Calculated properties

We ran rev-vdW-DF2//r²SCAN+rVV10 on the etch step (*O)SiF3 + HF(g) → *OH + SiF4(g) (HF breaking the last Si-O back bond; once the site has reacted with 3 HF) on bare α-quartz SiO2(0001) reconstructed into surface Si–O–Si bridges (cell area 1.44 nm²) (remark: not checked against measurements) and found that its adsorption energy E_ads before reaction (negative = exothermic) is -0.23 eV, its ΔE_rxn with reactants and products at infinite separation is -0.25 eV, its reaction energy ΔE at the most favourable site found (isolated reactants to isolated products) is -0.31 eV, its E(adsorbed products) − E(separated reactants) is -0.48 eV and its E_des of the gaseous product is 0.24 eV.